Crystal, Symmetry, Case, Functional, Remark, Result
mercuric fluorosilicate, "R-3, No. 148", in the HgGeF6 lattice, r2SCAN meta-GGA, doubtful; without LO-TO splitting, highest optical phonon frequency at Γ 686 1/cm
EuGe2-type calcium disilicide, -, -, TPSS, -, DOS within ~0.2 eV of E_F 0.177 states/eV per atom; average electron speed at the Fermi level 6.537 10⁵ m/s
HgB2C8N8, "P-3m1, No. 164", -, r2SCAN+D3(BJ), -, computed smallest direct gap 5.101 eV
La2AgAuIn2Ga4, "C2, No. 5", (001)-plane biaxial strain: +1.6%, r2SCAN+SOC, -, DOS within ~0.2 eV of E_F 0.279 states/eV per atom